Compound & Space group & System & Functional & Remark & Result \\
\hline
Ba2TaAs3 & No. 63 & - & r²SCAN+SOC & doubtful: it includes the strain energy of another functional's geometry & ΔEf -1.11 eV/atom \\
Ba4CuAu2Zn & No. 8 & - & HSE06 & - & ΔEf -0.39 eV/atom \\
Pt2NiAl4 & No. 166 & (10-10)-oriented surface, 6.0 Å thick film & HSE06 & doubtful: it includes the strain energy of another functional's geometry & specific surface energy 1.76 J/m^2 \\
Pt3Ni & No. 166 & (11-20)-oriented surface, 8.2 Å thick film & r2SCAN & - & mean nearest-neighbor separation 2.570 Å; slab thickness between the outermost nuclei 6.668 Å; minimum atomic pair distance r_min 2.489 Å \\
wolframite-type FeMoO4 & - & (110)-oriented surface, 7.1 Å thick film & HSE06 & doubtful & computed E_gap 0.60 eV \\
LiCa2TcH6 & No. 225 & - & TPSSh & - & computed widest DOS gap near the Fermi level EF 3.034 eV; computed gap between the highest occupied and lowest unoccupied levels 3.034 eV \\
Pd13Cu3 & Amm2 & neutral C interstitial, 32-atom cell, Pd-rich & r2SCAN & - & E_f 0.43 eV \\
Fe4Ga3Ge & No. 123 & - & BEEF-vdW & - & net magnetization 0.19 μB per atom \\
Y3Al4Ge2 & No. 157 & - & BEEF-vdW & - & electronic density of states near the Fermi level (within about 0.4 eV) 0.425 states/eV per atom \\
hcp Ni & P63/mmc & Cu substituting for Ni, 1 in 36 & PET-OMat-S (machine-learned potential) & - & substitution energy E_sub 0.16 eV \\
Sn2Pt3S3Se7 & No. 156 & neutral Se vacancy (site 3 of 7), 45-atom host supercell & HSE12s & - & electronic density of states near the Fermi level (within about 0.4 eV) 0.067 states/eV per atom \\
BaAgAlGa2 & No. 5 & - & r2SCAN & - & unit cell dimension a 6.292 Å; cell parameter along the b axis 11.55 Å; cell parameter along the c axis 4.439 Å; calculated density 5.960 g/cm³; mean nearest-neighbor separation 2.822 Å; mean Ga–neighbor distance (4 nearest neighbors) 2.689 Å \\
LaFe2PN & Cmcm & As substituting for P, 1 in 6 & PBEsol & doubtful & unit cell dimension a 3.751 Å; cell parameter along the b axis 10.55 Å; cell parameter along the c axis 6.735 Å; average nearest-neighbor distance at the 6-coordinate dopant site 2.427 Å; change in average atomic volume 1.865 % \\
PdSnSe4 & No. 12 & Te substituting for Se (next to 2 Pd and 1 Sn), substituted fraction x = 1/24 & PET-OMat-S+D3(BJ) (machine-learned potential) & - & substitution energy E_sub 0.11 eV \\
TiVO4 & No. 51 & - & r²SCAN+D3(BJ)-ATM & - & net magnetization 0.17 μB per atom \\
KTlTe5 & No. 8 & neutral Te self-interstitial, 28-atom host supercell & PBEsol & - & largest displacement magnitude among host-lattice atoms 2.165 Å \\
TiHf8 & No. 191 & - & PBEsol & - & cell volume per atom 20.8 Å3/atom \\
CaMnF6 & No. 12 & (010)-oriented surface, 8.6 Å thick film & r2SCAN & - & VBM depth below vacuum 7.97 eV \\
Ni2HfGe2 & P4/nmm & (100) surface, 7.5 Å film & WC & - & WF 4.17 eV \\
Co5Si3 & No. 65 & - & r2SCAN & doubtful & ΔEf -0.35 eV/atom \\
Y3PTe2 & No. 164 & - & PET-OMat-S (machine-learned potential) & - & bulk modulus 64 GPa \\
Mg2IrZn2 & No. 15 & (100)-oriented surface, 9.1 Å thick film & r²SCAN+D3(BJ) & - & WF 2.69 eV \\
Mg2Ir2Li3Zn & No. 21 & - & PBEsol & doubtful: the cell and its end members may not have kept one structure & mixing enthalpy with respect to I4/mmm MgIrZn2 and I4/mmm MgIrLi2 -30.86 meV/atom \\
NbPtS2TeSe & No. 1 & - & GAM & - & electronic density of states near the Fermi level (within about 0.4 eV) 0.500 states/eV per atom \\
Ga5Al2As2Sb5 & No. 1 & P substituting for Sb (site 1 of 5), substituted fraction x = 1/10 & PBEsol & - & computed gap between the highest occupied and lowest unoccupied levels 0.066 eV \\
SrSnS2 & No. 11 & (001)-oriented surface, 11.8 Å thick film & vdW-DF2 & doubtful: it includes the strain energy of another functional's geometry & specific surface energy 0.41 J/m^2 \\
RhCu3Ga3 & P63/m & - & PBEsol & - & ΔEf -0.27 eV/atom \\
Ni3Cu & No. 65 & neutral Cu vacancy, 32-atom supercell, Ni-rich conditions & SOGGA & doubtful: it includes the strain energy of another functional's geometry & E_f 1.86 eV \\
SrCo2O3 & Cmmm & - & r2SCAN & doubtful: the cells may be in different spin or electronic states, so their differences needn't come from the stated change & unit cell dimension a 3.852 Å \\
Cu6Al & No. 166 & (11-20)-oriented surface, 3.9 Å thick film & r2SCAN & - & computed E_gap 0.00 eV \\
TiIrZn2 & No. 11 & - & SCAN+rVV10 & - & electronic density of states near the Fermi level (within about 0.2 eV) 0.359 states/eV per atom \\
Ti3Sn & Cmcm & (110) surface, 5.0 Å film & r2SCAN & - & electronic density of states near the Fermi level (within about 0.2 eV) 1.671 states/eV per atom \\